- germanium [Fd-3m], 90° Shockley partial dislocation with an Na interstitial, Burgers vector 1/6⟨112⟩, line along ⟨110⟩, glide plane (111), core structure: glide set, with the double-period reconstruction, one defect per 16.1 Å of line: DFT-r2SCAN shortest interatomic distance to Na at the core in charge state +1 2.80 Å, Löwdin charge on Na at the dislocation core in charge state +1 0.76 e, distance of the lowest-energy site from the dislocation core centre, charge state +1 1.9 Å, excess Voronoi volume, in the undecorated dislocation core, of the lowest-energy site for defect charge +1 3.8 %